Calculated properties

otherwise clean Si(001)-(2×1) with a Ge top layer, reaction SiCl2* → SiCl* + Cl* (decomposition of an adsorbed fragment; the group's Cl moves to a surface Ge atom that is bonded to its site) bridging neighbouring atoms of two dimers in one row (Ge and Ge), 2.36 nm² supercell
functional: r²SCAN+rVV10
remark: the reference surface relaxed to a lower form
formed Cl-Ge bond length in the final state (FS): 2.19 angstrom

otherwise bare Ge(001)-(2×1), reaction BCl2* → BCl* + Cl* (decomposition of an adsorbed fragment; the group's Cl moves to a surface Ge atom that is two bonds from its site, and its B atom bonds to a surface Ge atom that is two bonds from its site) at the two atoms of one dimer (Ge-BCl2 and Ge-Cl), 2.56 nm² supercell
functional: r²SCAN+rVV10
formed Cl-Ge bond length in the final state (FS): 2.20 angstrom
formed B-Ge bond length in the final state (FS): 2.08 angstrom